According to r2SCAN, Si at the Σ19(331)[1-10] STGB in fcc Cu (substituting on the most compressed Cu site, one solute atom per 1.11 nm²) (remark: this method missed its lab check) has a segregation energy from a substitutional site in bulk Cu (negative if bound) of 0.01 eV.